DFT results

famatinite-type Ga0.75Al0.25As (light: sun, lifetime: 1, gap: HSE06, bands: semilocal) was studied in AMSET (on r2SCAN's bands), where its electron mobility (μe) of the cell's absorber equals 2906.7 cm²/(V s) and its μh in the photovoltaic cell equals 262.3 cm²/(V s). Within r2SCAN+rVV10, Nb2S5 (C2/m) is found to have a magnetization M of 0.00 μB/atom. Within r2SCAN+U, TiPdO2 (I-4, no. 82) is found to have a magnetization M of 0.00 μB/atom. HfSc2Y2La2RaO12 (P1, no. 1) was studied in r2SCAN meta-GGA, where its atomic volume equals 14.0 A^3/atom.